## ScBPAs in R3m
MACE-MPA-0 (machine-learned potential) results
heat of formation: -0.3 eV/atom

## rhombohedral Sm2Mn2Fe15 in R-3m
GGA-PBE results
heat of formation: 0.0 eV/atom

## hexagonal zirconium carbide (ZrC) in P6_3mc, started as P63mc (form 2)
RPBE results
remark: doubtful: it includes the strain energy of another functional's geometry
heat of formation: -0.4 eV/atom
measured: ZrC (Fm-3m): formation enthalpy -201.1 kJ/mol (298 K)

## GeSb2Te4, sheet
rev-vdW-DF2 results
heat of formation: -0.1 eV/atom

## cubic Au2Zn in Fd-3m
DFT-LDA results
heat of formation: 0.3 eV/atom

## trigonal Cd2Au2O5 in P-3m1
SevenNet-0 (machine-learned potential) results
remark: doubtful: it includes the strain energy of another functional's geometry
heat of formation: -0.3 eV/atom

## orthorhombic CaPbHf2O6 in Amm2
SevenNet-l3i5 (machine-learned potential) results
heat of formation: -2.9 eV/atom

## rhombohedral LaNbC2 in R-3m
PET-OMat-S (machine-learned potential) results
heat of formation: -0.2 eV/atom

## tetragonal Tl2Te5 in I4/m
r2SCAN+D3(BJ) results
remark: doubtful: it includes the strain energy of another functional's geometry
heat of formation: -0.1 eV/atom

## orthorhombic ScGaTa2O8 in Imm2
GGA-PBE results
heat of formation: -2.8 eV/atom

## PbSi4C5 in R3m
DFT-LDA results
remark: doubtful: it includes the strain energy of another functional's geometry
heat of formation: 0.3 eV/atom

## trigonal Cr2MnAs3 in P-3m1
GGA-PBEsol results
remark: doubtful: the run may have ended in a false, metastable or unconverged electronic or spin state
heat of formation: -0.1 eV/atom

## hexagonal AgCo in P-6m2
PW91 results
remark: doubtful: it includes the strain energy of another functional's geometry
heat of formation: 0.5 eV/atom

## rhombohedral InAlN2 in R-3m
DFT-LDA results
remark: doubtful: it includes the strain energy of another functional's geometry
heat of formation: -0.9 eV/atom

## monoclinic Bi2Sb4Se2Te7 in Cm
PET-MAD-S 1.6+D3(BJ) (machine-learned potential) results
heat of formation: -0.2 eV/atom

## tetragonal Au3Cl2Br in I4/mmm
GGA-PBEsol results
heat of formation: 0.2 eV/atom

## rhombohedral VNi2AlO6 in R3
r²SCAN results
remark: doubtful: it includes the strain energy of another functional's geometry
heat of formation: -2.1 eV/atom

## rhombohedral YBiCr2O6 in R3
GGA-PBE results
heat of formation: -2.0 eV/atom

## hexagonal tungsten disilicide in P6_222
GGA-PBE results
heat of formation: -0.3 eV/atom
measured: WSi2 (I4/mmm): formation enthalpy -22.2 kcal/mol (298 K)

## monoclinic YNbPdZn in Pm
GGA-PBE results
heat of formation: -0.2 eV/atom

## trigonal Tl4Ga4S3Se5 in P3m1
PBE+D3(BJ) results
heat of formation: -0.4 eV/atom

## tetragonal TiNbSi4 in I4/mmm
MACE-MPA-0 (machine-learned potential) results
heat of formation: -0.2 eV/atom

## orthorhombic Fe2Co3PtNi2 in Pmmm
rVV10 results
remark: doubtful: it includes the strain energy of another functional's geometry
heat of formation: 0.0 eV/atom

## orthorhombic Cs2Au2I3Cl3 in Fmm2
GGA-PBE results
heat of formation: -1.0 eV/atom

## rhombohedral Hf3MoC4 in R-3m
PET-MAD-S 1.6 (machine-learned potential) results
heat of formation: -0.8 eV/atom

## Pb3HfZr2Se9 in P3m1
AM05 results
remark: doubtful: it includes the strain energy of another functional's geometry
heat of formation: -0.9 eV/atom

## orthorhombic lanthanum niobate (LaNbO4) in Cmmm
GGA-PBE results
heat of formation: -2.9 eV/atom

## Cs4BiTaF12 in P-3m1
SevenNet-0+D3(BJ) (machine-learned potential) results
heat of formation: -2.9 eV/atom

## rhombohedral TaNb4N5 in R-3m
r²SCAN results
remark: doubtful: it includes the strain energy of another functional's geometry
heat of formation: -1.1 eV/atom

## rhombohedral HgZnTe2 in R-3m
GGA-PBE results
remark: doubtful: it includes the strain energy of another functional's geometry
heat of formation: -0.1 eV/atom

## tetragonal Ba3RhTaO7 in I4mm
GGA-PBEsol results
heat of formation: -2.5 eV/atom

## trigonal Al4GaB7N12 in P3m1
PET-OMat-S (machine-learned potential) results
heat of formation: -0.9 eV/atom